First-principles data

| crystal | space group | functional | remark | ΔE_mix vs. I-4 ZnIn2Te4 and I-4 ZnGa2Te4 [meV per atom] |
|---|---|---|---|---|
| tetragonal ZnInGaTe4 | I-4 | B3LYP | doubtful: it includes the strain energy of another functional's geometry | 3.820 |